Formula & Symmetry & System & Theory & Remark & Result \\
\hline
Cr3B4 & Immm & - & time-dependent r2SCAN & - & position of the main maximum of −Im(1/ε) in TD-DFT 25.2 eV \\
hexagonal RaTaSe$_{3}$ (radium tantalum selenide) & P6$_{3}$/mmc & - & r2SCAN+rVV10 & - & net magnetic moment μ 0.0 μ_B/atom \\
Ag2HgSnSe2S2 & C2 & - & r2SCAN+rVV10 & - & cell volume per atom 26 A^3/atom \\
mariinskite (Cr$_{2}$BeO$_{4}$) & - & (1 2 1) slab & r2SCAN+U & - & surface energy 2.1 J/m^2 \\
orthorhombic K$_{2}$MnBr$_{5}$ (potassium manganese bromide) & Cmcm & - & HSE06 & - & theoretical minimum direct band gap 1.59 eV; theoretical fundamental gap including spin–orbit effects 1.55 eV \\
SrBiSe2F & P21/m & - & HSE06 & - & theoretical minimum direct band gap 0.98 eV \\
La2Pt & R-3m & - & r2SCAN & - & net magnetic moment μ 0.0 μ_B/atom \\
trigonal K$_{2}$AgRhBr$_{6}$ (potassium silver rhodium bromide) & P$\bar{3}$m1 & - & r2SCAN+rVV10 with independent particles and HSE06's gap & - & polarization anisotropy of the absorption onset 0.41 eV; independent-particle electronic dielectric constant 3.96; theoretical maximum solar cell efficiency for a film 500 nm thick 11.8 %; α(589 nm) 0.00 per μm \\
monoclinic KCaBiCl$_{6}$ (potassium calcium bismuth chloride) & P2$_{1}$ & (0 0 1) slab & r2SCAN & - & surface energy 0.2 J/m^2 \\
orthorhombic SrBi$_{4}$Ti$_{4}$O$_{15}$ (strontium bismuth titanium oxide) & Cmc2$_{1}$ & (3 1 1) slab & r2SCAN & - & surface energy 0.9 J/m^2 \\
Cr3AlC2 & P-6m2 & no spin & r2SCAN & - & cell volume per atom 10 A^3/atom \\
α-CuI$_{2}$O$_{6}$ & - & - & Boltzmann equation in r2SCAN+U & without scattering by spins & lattice thermal conductivity anisotropy κ$_{max}$/κ$_{min}$ at 300 K (r2SCAN+U) 1.84; lattice thermal conductivity along the least conductive direction at 300 K (r2SCAN+U) 1.18 W/(m·K); κ$_{l}$,avg (300 K, phonon BTE, r2SCAN+U) 1.60 W/(m·K) \\
Li2ZnSiTe4 & I-42m & - & r2SCAN+rVV10, without spin-orbit coupling, over all directions & - & average electron effective mass 0.27 m₀ \\
cubic ordered Mg$_{0.25}$Cd$_{0.75}$S & P$\bar{4}$3m & - & Boltzmann equation in r2SCAN & - & ratio of κ$_{L}$ in the most conductive direction to that in the least conductive at 300 K (Boltzmann transport, r²SCAN) 1.00; lattice thermal conductivity along the least conductive direction at 300 K (BTE, r2SCAN) 8.85 W/(m·K); mode-averaged phonon linewidth normalized by frequency at 300 K with the r2SCAN meta-GGA 1.5 %; average κ$_{L}$ at 300 K (BTE, r2SCAN) 8.85 W/(m·K) \\
tetragonal ordered Zr$_{0.8}$Ti$_{0.2}$N & I4/m & - & linear response in r2SCAN & - & electron-phonon coupling constant λ 0.978 \\
half-Heusler YPdSb & F-43m & - & r2SCAN & - & formation energy per atom -1.2 eV per atom \\
orthorhombic YRuCu intermetallic & Pnma & - & r2SCAN & - & formation energy per atom -0.1 eV per atom \\
orthorhombic Nb$_{3}$P$_{2}$ (niobium phosphide) & Pnma & - & r2SCAN+rVV10 & - & a-axis plasma frequency 3.01 eV; plasma energy along the b direction 3.08 eV; plasma frequency for light polarized along c 2.98 eV; largest principal value of the plasma frequency tensor 3.08 eV \\
tetragonal TiSn$_{2}$O$_{6}$ (titanium tin oxide) & P$\bar{4}$2$_{1}$m & - & r2SCAN & - & shear modulus G 103 GPa; Young's modulus of elasticity 266 GPa \\
cubic YTh$_{3}$ intermetallic & Pm$\bar{3}$m & - & r2SCAN+rVV10 & - & formation energy per atom 0.1 eV per atom \\
tetragonal Nb$_{4}$N$_{5}$ (niobium nitride) & I4/m & - & r2SCAN+DMFT at 600 K & - & relative change in ρ at one-tenth of the assumed scattering rate 87 % \\
Y4Cu2AuSb8 & P-4m2 & - & r2SCAN+rVV10 & - & calculated density 7.56 g/cm^3; signed distance to the hull of all other phases (positive above) 23 meV per atom; atomization energy per atom 4.21 eV per atom; DOS at E$_{F}$ 0.29 per eV per atom \\
rhombohedral ErSiO & R$\bar{3}$m & - & r2SCAN+rVV10 & 4f levels left out & theoretical dE_g/d ln V 1.36 eV; dE_g/dP -11.2 meV per GPa; theoretical derivative of the smallest direct bandgap with respect to ln V -1.10 eV \\
cubic PtCu$_{7}$ intermetallic & Fm$\bar{3}$m & - & the Boltzmann equation for a metal (on r2SCAN's electron-phonon coupling, with PBEsol's spin-orbit correction) & - & electronic mean free path ℓ at T = 300 K from r²SCAN, with any spin–orbit coupling correction included 35.1 nm; ρ$_{ph}$(300 K) from r2SCAN with any SOC correction 3.58 micro-ohm cm; ρ(300 K) for 8 nm × 8 nm wire (r2SCAN, SOC-corrected where applicable) 18.2 micro-ohm cm; Drude scattering time τ at 300 K 40.1 fs; ρ$_{max}$/ρ$_{min}$ over directions (r2SCAN, SOC-corrected where applicable) 1.00; phonon-limited resistivity at 300 K along the most conductive direction (r2SCAN, with any spin-orbit correction) 3.58 micro-ohm cm \\
monoclinic MgHg$_{2}$Te$_{3}$ (magnesium mercury telluride) & Cc & temperature: 300, mass of: Mg, mass: 200.6 & Boltzmann equation in r2SCAN+rVV10, with Mg's mass set to 200.6 & - & κ$_{l}$,avg (300 K, BTE, r2SCAN, mass of one element modified) 0.60 W/(m·K); largest principal value of the r2SCAN BTE lattice thermal conductivity tensor at 300 K with the mass of one element artificially altered 0.64 W/(m·K); minimum over directions of the lattice thermal conductivity κ$_{l}$ at 300 K from r2SCAN Boltzmann transport with mass substitution on one element 0.57 W/(m·K); κ$_{L}$,max/κ$_{L}$,min at 300 K (r²SCAN, BTE, mass of one element modified) 1.12; direction-averaged κ$_{L}$ at 300 K without isotope scattering (r2SCAN phonon BTE, modified atomic mass for one element) 0.60 W/(m·K); r²SCAN BTE mode-averaged phonon linewidth normalized by frequency at 300 K with mass substitution on one element 5.89 % \\
rhombohedral AuInTe$_{2}$ (gold indium telluride) & R$\bar{3}$m & - & r2SCAN+rVV10 & - & cell volume per atom 26 A^3/atom \\
monoclinic Cr$_{3}$AlCa$_{6}$Si$_{6}$O$_{24}$ & C2/c & (0 0 1) slab & r2SCAN+U & may be polar & surface energy 1.9 J/m^2 \\
tetragonal Ba$_{2}$LaAgF$_{8}$ (barium lanthanum silver fluoride) & I4/mmm & (1 1 2) slab & r2SCAN & - & surface energy 0.3 J/m^2 \\
monoclinic Sm$_{5}$Zn intermetallic & C2/m & - & r2SCAN & 4f moments left out & net magnetic moment μ 0.0 μ_B/atom \\
tetragonal InCu$_{2}$BS$_{4}$ & I$\bar{4}$2m & - & r2SCAN & - & cell volume per atom 17 A^3/atom \\
cubic Sr$_{3}$Bi$_{5}$O$_{12}$ (strontium bismuth oxide) & Ia$\bar{3}$d & (1 0 0) slab & r2SCAN & perhaps lowered by a distortion & surface energy 0.2 J/m^2 \\
trigonal K$_{2}$SO$_{3}$ & P$\bar{3}$m1 & - & r2SCAN's bands fitted to HSE06's (with spin-orbit coupling) & - & energy gap E$_{g}$ of the band structure used, at the HSE06+SOC level 6.37 eV \\